Simulation summary

Within HSE06 ΔSCF on r²SCAN geometries, Ti on Hf's site next to a vacancy of Hf in HfSiO4 [I41/amd] (charge 0, atom: Hf with 7 O at 1.96 to 2.23 Å, 3.7 Å from the defect) (remark: such values missed their lab check, which had only other elements; the frozen core may make Hf's shifts 10 to 20% too large) is found to have a Hf 4f core-electron binding energy shift (ΔCEBE) relative to the pristine lattice of -0.29 eV.

A Hf atom (bonded to 6 O at 1.93 to 2.57 Å; 4.6 Å from the defect's centre; 1.4 Å into the orthorhombic Hf0.5Zr0.5O2 from the interface) at an O vacancy with added H (charge +3; 1.4 Å into the amorphous SiO2 from the interface) in a stack of layer of (100)-oriented o-Hf0.5Zr0.5O2 with an amorphous SiO2 underlayer was studied in HSE06 ΔSCF (remark: atoms' shifts narrowly missed their lab check; one small model of the interface; the alloy is an ordered stand-in; includes a wider rearrangement of the stack; atoms move off their sites; the passivant doesn't stay bonded at the defect; the frozen core made Hf's shifts 21% too large in test molecules), where its Hf 4f core-level shift relative to the same atom in the defect-free structure equals 0.49 eV.

A Hf atom (bonded to 5 O at 2.02 to 2.11 Å; 3.3 Å from the defect's centre; 3.5 Å into the amorphous HfO2 from the SiO2/HfO2 interface nearest the channel's lower face) at interstitial H (charge +1; 5.2 Å into the amorphous HfO2 from the SiO2/HfO2 interface nearest the channel's lower face) in a stack of HfO2/SiO2 on Si(110) was studied in PBEsol ΔSCF on HSE06 geometries (remark: atoms' shifts narrowly missed their lab check; one small model of the interface; includes a wider rearrangement of the stack; a final state kept from drawing electrons into an empty level; the frozen core made Hf's shifts 21% too large in test molecules), where its ΔBE(Hf 4f) vs. the interior mean of defect-free amorphous HfO2 equals 0.29 eV, its initial-state contribution to the Hf 4f core-level shift relative to the mean line position inside defect-free amorphous HfO2 equals 0.30 eV and its Hf 4f binding energy shift arising from final-state effects, relative to the average line inside the amorphous HfO2 in the absence of the defect equals -0.01 eV.